Calculated properties

Cu3AsS4 (I-42m) | DFT-r2SCAN | bulk modulus B0: 82 GPa
Mn₄As₃ (C2/m) | DFT-r2SCAN | bulk modulus B0: 66 GPa
Ti₂NiB₃ (Pmmm) | DFT-r2SCAN | bulk modulus B0: 238 GPa
SrAuSb (F4̄3m) | r²SCAN+rVV10 | bulk modulus B0: 57 GPa
CaAuSb (F-43m) | r²SCAN+rVV10 | bulk modulus B0: 68 GPa
Lu3InO (Pm-3m) | DFT-r2SCAN | bulk modulus B0: 94 GPa
NiRuO₃(OH) (Pm) | r²SCAN+U | bulk modulus B0: 149 GPa
Y2MgZrO6 (R3) | DFT-r2SCAN | bulk modulus B0: 152 GPa
CaLaMnNbO₆ (P2₁) | r²SCAN+U | bulk modulus B0: 148 GPa
Cu₉Si₁₂CO₃₂F₆ (P1̄) | r²SCAN+U+rVV10 | bulk modulus B0: 44 GPa
W7Mo (Im-3m) | DFT-r2SCAN | bulk modulus B0: 313 GPa
SrFe₂O₃(OH)₂·9H₂O (P1̄) | r²SCAN+rVV10 | bulk modulus B0: 26 GPa
BaCoRuO5 (P42/mmc) | DFT-r2SCAN | bulk modulus B0: 104 GPa
ordered Mg₀.₇₅Zn₀.₂₅O (I4/mmm) | DFT-r2SCAN | bulk modulus B0: 173 GPa
Tl5Gd3O12 (R-3) | DFT-r2SCAN | bulk modulus B0: 130 GPa
MnCoNiAl (Pmmm) | DFT-r2SCAN | bulk modulus B0: 177 GPa